DFT results

* bare W(110), MoF6 adsorbed on a full inhibitor layer of acetylacetone (enol) (bound by Hacac → C5H7O2* + ½ H2; 2.7 per nm²), 1.48 nm² cell: r²SCAN+rVV10 (remark: not checked against measurements; it binds more strongly between the inhibitors; the adsorbed precursor is ionized, so this holds only at about one per cell) molecular adsorption energy (negative if bound) -1.43 eV
* wurtzite-type AlN with In substituting 8.33% of the cations in c-axis-oriented columns, no applied stress, Al44In4N48 supercell, polarization reversed uniformly by way of the layered hexagonal phase: HSE06 on r²SCAN+rVV10 geometries calculated band gap (at the transition state) 3.99 eV
* amorphous SiO2 with 4.1 OH per nm², diethyl disulfide adsorbed, 1.45 nm² cell: rev-vdW-DF2//r²SCAN+rVV10 (remark: not checked against measurements; one patch of a glass that a learned potential made; the slab has a lower form) molecular adsorption energy (negative if bound) -1.01 eV
* beta-N4Si3, H_i–C_Si, in the q = -1 charge state: DFT (r2SCAN) (remark: such values missed their lab check) initial-state N 1s binding-energy shift from the perfect crystal (mean over 2 atoms 1.5 Å from the defect's centre, the lower in value of 2 sorts there) 0.00 eV, initial-state N 1s binding-energy shift from the perfect crystal (one atom 1.5 Å from the defect's centre, the higher in value of 2 sorts there) 0.13 eV, initial-state Si 2p binding-energy shift from the perfect crystal (mean over 2 atoms 2.7 Å from the defect's centre) -0.46 eV, initial-state N 1s binding-energy shift from the perfect crystal (one atom 2.7 Å from the defect's centre) -0.52 eV, initial-state Si 2p binding-energy shift from the perfect crystal (mean over 2 atoms 2.8 Å from the defect's centre) -0.41 eV, initial-state N 1s binding-energy shift from the perfect crystal (one atom 2.9 Å from the defect's centre) -2.98 eV